{"formula": "Pt2Sn3S10", "sg": "C2/m, monoclinic", "case": "ultrathin sheet, 2L", "xc": "rVV10", "cleavage energy E_cl [J/m2]": 0.38}
{"formula": "Nb2NiS4Se2", "sg": "C2/m, monoclinic", "case": "ultrathin sheet, number of layers: 1", "xc": "r²SCAN+D3(BJ)", "cleavage energy E_cl [J/m2]": 0.43}
{"formula": "Ge2SeTe", "sg": "Pmc21", "case": "sheet, 3 layers", "xc": "r²SCAN+rVV10", "remark": "doubtful: the cells may differ in a second way, such as a distortion that only some of them made, so their differences needn't come from the stated change", "cleavage energy E_cl [J/m2]": 0.61}
{"formula": "Zr2Pt3Se10", "sg": "C2/m", "case": "sheet, 2 layers", "xc": "rVV10", "cleavage energy E_cl [J/m2]": 0.45}
{"formula": "AcFBrI", "sg": "R3m, rhombohedral", "case": "ultrathin sheet, 2L", "xc": "rVV10", "cleavage energy E_cl [J/m2]": 0.26}
{"formula": "ZrSSe", "sg": "Pmn21", "case": "sheet, 1 layer", "xc": "r²SCAN+D3(BJ)-ATM", "cleavage energy E_cl [J/m2]": 0.25}
{"formula": "Ga2SeS", "sg": "Cm", "case": "sheet, 2 layers", "xc": "r²SCAN+D3(BJ)", "cleavage energy E_cl [J/m2]": 0.27}
{"formula": "Sn3ZrSe8", "sg": "P2/m, monoclinic", "case": "ultrathin sheet, 2L", "xc": "r²SCAN+D3(BJ)", "cleavage energy E_cl [J/m2]": 0.31}
{"formula": "Ge4Se3Te", "sg": "P21/m, monoclinic", "case": "ultrathin sheet, 2L", "xc": "r²SCAN+rVV10", "cleavage energy E_cl [J/m2]": 0.46}
{"formula": "Ta2AgF12", "sg": "P-1", "case": "sheet, 1 layer", "xc": "DFT-LDA", "cleavage energy E_cl [J/m2]": 0.35}
{"formula": "PbLu2Cl2", "sg": "R-3m, rhombohedral", "case": "ultrathin sheet, number of layers: 1", "xc": "rVV10", "cleavage energy E_cl [J/m2]": 0.28}
{"formula": "Ga2Se3", "sg": "C2/m, monoclinic", "case": "ultrathin sheet, number of layers: 1", "xc": "PET-MAD-S 1.6+D3(BJ) (machine-learned potential)", "cleavage energy E_cl [J/m2]": 0.27}
{"formula": "SnIrS4", "sg": "P2/m, monoclinic", "case": "ultrathin sheet, 2L", "xc": "r²SCAN+D3(BJ)", "cleavage energy E_cl [J/m2]": 0.30}
{"formula": "BiTeSe4", "sg": "P-1, triclinic", "case": "ultrathin sheet, number of layers: 1", "xc": "r²SCAN+D3(BJ)", "cleavage energy E_cl [J/m2]": 0.38}
{"formula": "TcCl3", "sg": "C2/m, monoclinic", "case": "ultrathin sheet, 2L", "xc": "r²SCAN+D3(BJ)", "cleavage energy E_cl [J/m2]": 0.25}
{"formula": "Ga5InTe4S2", "sg": "Cm, monoclinic", "case": "ultrathin sheet, 2L", "xc": "rVV10", "cleavage energy E_cl [J/m2]": 0.34}
{"formula": "Sn2TaSSe5", "sg": "Cm, monoclinic", "case": "ultrathin sheet, number of layers: 1", "xc": "r²SCAN+D3(BJ)-ATM", "cleavage energy E_cl [J/m2]": 0.25}
{"formula": "In4Se3S", "sg": "Pm, monoclinic", "case": "ultrathin sheet, 2L", "xc": "PET-MAD-S 1.6+D3(BJ) (machine-learned potential)", "cleavage energy E_cl [J/m2]": 0.32}
{"formula": "SnZrBr6", "sg": "C2/m", "case": "sheet, 2 layers", "xc": "rVV10", "cleavage energy E_cl [J/m2]": 0.27}
{"formula": "SnO", "sg": "Pca21", "case": "sheet, 2 layers", "xc": "rVV10", "cleavage energy E_cl [J/m2]": 0.43}
{"formula": "Sb2S2Te", "sg": "R-3m, rhombohedral", "case": "ultrathin sheet, number of layers: 1", "xc": "HSE06+D3", "cleavage energy E_cl [J/m2]": 0.22}
{"formula": "AsP", "sg": "P2/m, monoclinic", "case": "ultrathin sheet, number of layers: 1", "xc": "rVV10", "cleavage energy E_cl [J/m2]": 0.37}
{"formula": "PtLaI", "sg": "P-3m1, trigonal", "case": "ultrathin sheet, number of layers: 1", "xc": "rVV10", "cleavage energy E_cl [J/m2]": 0.29}
{"formula": "Ga2S3", "sg": "Cmc21, orthorhombic", "case": "ultrathin sheet, number of layers: 1", "xc": "rVV10", "cleavage energy E_cl [J/m2]": 0.36}
{"formula": "InGeTe3", "sg": "P-31m", "case": "sheet, 1 layer", "xc": "PET-OMat-S+D3(BJ) (machine-learned potential)", "cleavage energy E_cl [J/m2]": 0.32}
{"formula": "Pt3SnS4Se4", "sg": "Cm, monoclinic", "case": "ultrathin sheet, 2L", "xc": "rVV10", "cleavage energy E_cl [J/m2]": 0.43}
{"formula": "TiZrI4", "sg": "Cm, monoclinic", "case": "ultrathin sheet, 3L", "xc": "r²SCAN+D3(BJ)", "cleavage energy E_cl [J/m2]": 0.29}
{"formula": "Bi2O2ClBr", "sg": "P4mm, tetragonal", "case": "ultrathin sheet, 2L", "xc": "PET-MAD-S 1.6+D3(BJ) (machine-learned potential)", "cleavage energy E_cl [J/m2]": 0.40}
{"formula": "V3S2", "sg": "I4/mmm, tetragonal", "case": "ultrathin sheet, 2L", "xc": "r²SCAN+D3(BJ)", "cleavage energy E_cl [J/m2]": 0.81}
{"formula": "ZrHfS2Se2", "sg": "P21/m, monoclinic", "case": "ultrathin sheet, number of layers: 1", "xc": "rVV10", "cleavage energy E_cl [J/m2]": 0.36}
{"formula": "SbSeCl", "sg": "P21/m, monoclinic", "case": "ultrathin sheet, number of layers: 1", "xc": "rVV10", "cleavage energy E_cl [J/m2]": 0.31}
{"formula": "NiCo3O8", "sg": "R-3m, rhombohedral", "case": "ultrathin sheet, 2L", "xc": "rVV10", "cleavage energy E_cl [J/m2]": 0.46}